First-principles data

We ran harmonic transition-state theory on RPBE//rev-vdW-DF2 on CCHCHCHCO(ads) → CCHCHCHC(ads) + O(ads) on the Ir(100) surface and found that its 200 °C forward rate constant, log10(k/s⁻¹) is 5.1, its 300 °C forward rate constant, log10(k/s⁻¹) is 6.4, its 400 °C forward rate constant, log10(k/s⁻¹) is 7.4 and its log10 of the site-normalized backward rate constant in s⁻¹ at unit coverages, 300 °C is 8.1.

We ran harmonic transition-state theory on r²SCAN+rVV10//rev-vdW-DF2 on the reaction MoH2Cp2* → MoH2(Cp)* + (Cp)* on Mo(110) precovered with 1.1 (Cp) per nm² (1.75 nm² of surface per periodic cell) (remark: the same calculation in rev-vdW-DF2 missed its lab check on clean surfaces' barriers; an adsorbate's ring lies on the surface, and has nearly left its metal; it may split as it lands; may be too fast, as any rise to the separated fragments isn't counted) and found that its 200 °C forward rate constant, log10(k/s⁻¹) is 10.6, its 300 °C forward rate constant, log10(k/s⁻¹) is 11.0 and its 400 °C forward rate constant, log10(k/s⁻¹) is 11.3.

When the reaction RhCl(PF3)2* → Rh(PF3)2* + Cl* on Rh(111) precovered with 5.1 O per nm² (1.57 nm² cell) is calculated with harmonic transition-state theory on r²SCAN+rVV10//rev-vdW-DF2 (remark: the same calculation in rev-vdW-DF2 missed its lab check on clean surfaces' barriers; the barrier may be too high, as the path starts above the reactants' lowest state; the slab's lower magnetic state isn't used; may be too fast, as any rise to the separated fragments isn't counted), the 200 °C forward rate constant, log10(k/s⁻¹) is 8.0, the 300 °C forward rate constant, log10(k/s⁻¹) is 8.9, the 400 °C forward rate constant, log10(k/s⁻¹) is 9.5 and the log10 of the reactive uptake coefficient at 300 °C, excluding site blocking by the layer is 0.0.